Crystal & Space group & System & Theory & Energy of substitution [eV] \\
\hline
delafossite CuAlO2 & R-3m & Ir substituting for Al, 1 in 7 & HSE & 6.51 \\
MnPd5S & P4/mmm & Co substituting for Mn, 1 in 4 & SevenNet-0 (machine-learned potential) & 1.10 \\
Cu3N & Pm-3m & Sc substituting for Cu, 1 in 24 & PET-OMat-S (machine-learned potential) & -1.03 \\
Ag2HgSiSSe3 & Cm & As substituting for S, 1 in 4 & MACE-MPA-0 (machine-learned potential) & 1.05 \\